Simulation summary

crystal & space group & system & theory & D(E) averaged from about 0.2 eV below to about 0.2 eV above E_F [states/eV per atom] \\
\hline
Cu2In & Amm2, no. 38 & - & GGA-PBE & 0.298 \\
ordered PtSi0.5Ge0.5 & Pmc21, no. 26 & uniaxially strained by -0.75% along [100] & GGA-PBEsol & 0.234 \\
BCuGaTe4 & I-4, no. 82 & uniaxially strained by -1% along [001] & GGA-PBEsol & 0.396 \\
MoSe4Ti & - & ultrathin sheet, keeping the WMoSe4 lattice & GGA-PBE & 0.550 \\